First-principles data

When ErNbMo<sub>4</sub> (space group F-43m, cubic) (-2% uniaxial deformation along [110]) is calculated with GGA-PBEsol, the net moment is 0.4 μB per atom. When unstrained MgAg (Pm-3m) is measured, the density is 6.042 g/cm³ (single crystal, 298 K). When CsCl-type MgAg (+3% uniaxial deformation along [110]) is calculated with GGA-PBE, the density is 5.845 g/cm³, the mean distance to the nearest neighbour is 2.878 Å, the shortest distance from Mg to its first shell of neighbours is 2.878 Å, the longest distance from Mg to its first shell of neighbours is 2.925 Å and the mean transverse strain is -0.795 %.